First-principles data

| Crystal | Space group | Method | Result | measured |
|---|---|---|---|---|
| orthorhombic KLi3ThO4 | Pnma | r2SCAN meta-GGA | density 4.79 g cm⁻³; cohesive energy of the solid 5.07 eV per atom | - |
| tetragonal CrHfO5 | P4_12_12 | r2SCAN+rVV10 | density 4.96 g cm⁻³; E_hull (compound itself excluded from the hull) 29 meV/atom; cohesive energy of the solid 6.12 eV per atom | - |
| triclinic tungsten triselenide | P1 | r2SCAN+rVV10 | density 7.71 g cm⁻³; E_hull (compound itself excluded from the hull) 26 meV/atom; cohesive energy of the solid 4.56 eV per atom | - |
| tetragonal LiNiPd2 | P4/mmm | DFT (PBEsol) | density 9.23 g cm⁻³; E_hull (compound itself excluded from the hull) 57 meV/atom; Fermi-level density of states 1.11 per eV per atom | - |
| orthorhombic La2V5Sb3 | Cmcm | r2SCAN+rVV10 | density 6.73 g cm⁻³; E_hull (compound itself excluded from the hull) 160 meV/atom; cohesive energy of the solid 4.72 eV per atom; Fermi-level density of states 0.55 per eV per atom | - |
| tetragonal indium(III) antimonide | P4_2/mnm | r2SCAN+rVV10 | density 5.36 g cm⁻³; E_hull (compound itself excluded from the hull) 79 meV/atom; cohesive energy of the solid 2.84 eV per atom | InSb (F-43m): density 5.78 g/cm³ (300 K), cohesive energy 2.79 eV per atom (atomisation enthalpy) |
| cubic CdSc2O4 | Fd-3m | r2SCAN meta-GGA | density 4.86 g cm⁻³; cohesive energy of the solid 6.04 eV per atom | - |
| rhombohedral MnTcO3 | R3c | r2SCAN+U | density 6.03 g cm⁻³ | - |
| orthorhombic LiInSnP2S | Pca2_1 | r2SCAN meta-GGA | density 3.82 g cm⁻³; E_hull (compound itself excluded from the hull) 42 meV/atom; cohesive energy of the solid 3.39 eV per atom | - |
| monoclinic Y2C3Sb | Pc | r2SCAN+rVV10 | density 5.15 g cm⁻³; E_hull (compound itself excluded from the hull) 79 meV/atom; cohesive energy of the solid 6.37 eV per atom; Fermi-level density of states 0.22 per eV per atom | - |
| monoclinic Ca2C2Te | C2/m | r2SCAN meta-GGA | density 3.43 g cm⁻³; E_hull (compound itself excluded from the hull) 85 meV/atom; cohesive energy of the solid 5.16 eV per atom | - |
| L12 FeNi3 | Pm-3m | r2SCAN meta-GGA | density 8.89 g cm⁻³; E_hull (compound itself excluded from the hull) -29 meV/atom; cohesive energy of the solid 4.77 eV per atom; Fermi-level density of states 0.60 per eV per atom | - |